Within RPBE ΔSCF on r2SCAN+rVV10 geometries, a surface Co atom (bonded to 7 Si, and to N of the adsorbate; 0.6 Å below the adsorbate-free surface's top heavy atom) beside intact adsorbed Co(CO)3(NO) on uncovered (111) face of CoSi$_2$ with a terminal silicon–cobalt–silicon trilayer (coverage 0.91 per nm²) (remark: its lab check passed, but had no case like this; its calibration, in a metal, may not carry over; at best metastable, as a reacted form is lower) is found to have a Co 2p3/2 binding energy (referenced to the Fermi level, calibrated to one measured line) of 778.62 eV. Within r2SCAN ΔSCF on r2SCAN+rVV10 geometries, a surface Co atom (bonded to 9 Co, and to B of the adsorbate; level with the adsorbate-free surface's top heavy atom; one of 3 alike) beside reacted BCl3 (split into BCl (on Co) and 2 × Cl (on Co)) on clean Co(0001) (coverage 1.19 per nm²) (remark: its lab check passed, but had no case like this; its calibration, in a metal, may not carry over; other products may be lower; about the mean of a spin-split line) is found to have a Co 2p3/2 binding energy (referenced to the Fermi level, calibrated to one measured line) of 778.40 eV.